| compound | system | functional | remark | activation barrier [eV] | Ea,rev (from adsorbed products) [eV] | overall reaction barrier, maximum energy rise from any state to a subsequent state, including product desorption [eV] |
|---|---|---|---|---|---|---|
| amorphous SiO₂ with 4.1 OH groups per square nanometer | reaction O-H* + (O)2ZrCl2* → (O)3ZrCl* + HCl (later ligand exchange; following O-H* + ZrCl4 → O-ZrCl3* + HCl and then O-H* + O-ZrCl3* → (O)2ZrCl2* + HCl; the grafted Zr is bonded to two O and one OH of the surface), lateral cell area of 1.45 nm² | ωB97M-V//r2SCAN+rVV10 | r2SCAN+rVV10 missed its lab check on barriers; one patch of a glass that a learned potential made | 0.94 | 0.19 | 1.26 |